{"formula": "sapphire (aluminium oxide)", "case": "vacancy-mediated oxygen self-diffusion, ion charge: -2, path: the easiest", "xc": "r²SCAN on a learned potential's paths", "migration barrier [eV]": 1.93}
{"formula": "β-gallia", "case": "interstitial argon diffusion, q = 0", "xc": "HSE06", "migration energy along [0 1 0] [eV]": 0.31}
{"formula": "zinc monoxide (ZnO)", "case": "migration of the S_O–v_O pair, q = 0", "xc": "HSE06", "remark": "In r2SCAN, at the highest saddle, a mostly filled level lies 0.18 eV above the host's conduction edge, so with that method's gap the defect may not hold this charge there", "migration energy for two-dimensional diffusion in the (0 0 1) plane [eV]": 2.92, "energy of the highest-lying transition state in which the impurity atom moves [eV]": 2.39}
{"formula": "ordered ferroelectric Hf0.5Zr0.5O2", "case": "interstitial manganese diffusion, q = +3, unpaired electrons: 4", "xc": "HSE06", "migration energy along [1 0 0] [eV]": 2.31}
{"formula": "zinc telluride (ZnTe)", "case": "migration of the Ga_Zn–v_Zn pair, q = -1", "xc": "RPA+ on HSE06's orbitals", "remark": "this method missed its lab check", "migration energy for three-dimensional diffusion [eV]": 1.68}
{"formula": "discandium trisulfide (Sc2S3)", "sg": "No. 70", "case": "vacancy-mediated scandium self-diffusion, ion charge: 3, path: the easiest", "xc": "HSE06 on a learned potential's paths", "migration barrier [eV]": 1.12}
{"formula": "alumotantite (aluminum orthotantalate)", "case": "vacancy-mediated oxygen self-diffusion, ion charge: -2, path: the easiest", "xc": "HSE06 on a learned potential's paths", "migration barrier [eV]": 1.37}
{"formula": "4H-carborundum", "case": "interstitial zinc diffusion, q = 0", "xc": "RPA+ on HSE06's orbitals", "remark": "HSE06's own value at that k-point differs by 0.41 eV from that with the cell's usual sampling, so the defect's levels disperse or its state differs; this method missed its lab check", "barrier height for (0 0 1) in-plane migration [eV]": 0.72}
{"formula": "elemental silicon (Si)", "case": "interstitial zirconium diffusion, q = 0, unpaired electrons: 2", "xc": "r2SCAN", "remark": "At the lowest form or the saddle a carrier is only weakly bound, and spreads over much of the supercell", "migration barrier in all three dimensions [eV]": 2.33}
{"formula": "Si3N4", "case": "P migration by the vacancy mechanism, β-phase, on N's site, paired with a vacancy of N, charge +1", "xc": "r2SCAN", "remark": "At the highest saddle the closed shell isn't the lowest electronic state; this method missed its lab check", "migration energy along the [0 0 1] direction [eV]": 4.92}
{"formula": "YOF", "sg": "R-3m", "case": "V migration by the interstitial mechanism, rhombohedral, charge +2, unpaired electrons: 3", "xc": "HSE06", "remark": "r2SCAN's barrier changed by +0.32 eV from the smaller supercell to the larger, so it may not be converged in the cell's size; In r2SCAN the search met a form with two or more host atoms on other elements' sites, 3.3 eV under the path's top", "migration barrier in all three dimensions [eV]": 3.79}
{"formula": "orthorhombic beryllium silicon nitride", "case": "vacancy-mediated beryllium self-diffusion, ion charge: 2, path: the easiest", "xc": "HSE06 on a learned potential's paths", "migration barrier [eV]": 2.01}
{"formula": "rock salt rubidium iodide", "case": "vacancy-mediated rubidium self-diffusion, q = -1", "xc": "CCSD(T) embedded in RPA+", "activation energy for one nearest-neighbor hop (5.23 Å) [eV]": 0.63}
{"formula": "aluminium arsenide (AlAs)", "case": "migration of the Se_As–v_As pair, q = +2", "xc": "r2SCAN", "remark": "The guest and the vacancy have formal charges of one sign, so they may repel, and be kept together only by the definition", "migration barrier in all three dimensions [eV]": 2.39, "energy of the highest-lying transition state in which the impurity atom moves [eV]": 2.13}
{"formula": "Zn3WN4", "sg": "Pmn21", "case": "Zn migration by the vacancy mechanism, charge: 2, path: the easiest", "xc": "HSE06 on a learned potential's paths", "migration barrier [eV]": 1.25}
{"formula": "ZnSe", "case": "Be migration by the interstitial mechanism, zinc-blende, charge +2", "xc": "CCSD(T) embedded in RPA+", "remark": "this method missed its lab check", "migration energy for three-dimensional diffusion [eV]": 1.09}